First-principles data

LaNiIn4 [Cmcm], (130) surface, no spin by r2SCAN => surface energy γ 0.90 J/m2
Ba10Cu5O17 [Immm], (001) surface by r2SCAN => surface energy γ 0.43 J/m2
Sr2YTaO6 [No. 87], (114) facet by r2SCAN => surface energy γ 1.36 J/m2
chalcopyrite CuGaS2, (101) facet by r2SCAN+rVV10 => surface energy γ 0.75 J/m2
ScRh3Al2 [No. 164], (11-20) facet by r2SCAN => surface energy γ 1.98 J/m2
SrAg3Sb2 [No. 164], (01-13) facet by r2SCAN => surface energy γ 0.51 J/m2
W5Mn4Ru [No. 123], (001) facet by r2SCAN => surface energy γ 2.95 J/m2
ThFeCo4 [No. 187], (10-11) facet by r2SCAN => surface energy γ 1.99 J/m2
Li2PtGa [No. 216], (110) facet by r2SCAN => surface energy γ 1.00 J/m2
Y3HfN4 [Cmmm], (010) surface by r2SCAN => surface energy γ 1.27 J/m2
CsSrPO4 [P21/m], (001) surface by r2SCAN => surface energy γ 0.18 J/m2
perovskite NaUO3, (010) facet by r2SCAN => surface energy γ 1.06 J/m2
CrAl3 [I4/mmm], (112) surface by r2SCAN => surface energy γ 1.34 J/m2
RbKSiO3 [No. 40], (012) facet by r2SCAN => surface energy γ 0.45 J/m2
Ca3LaCr2Ti2O12 [No. 1], (1-12) facet by r2SCAN => surface energy γ 1.28 J/m2
Ag4Bi2O5 [No. 52], (101) facet by r2SCAN => surface energy γ 0.32 J/m2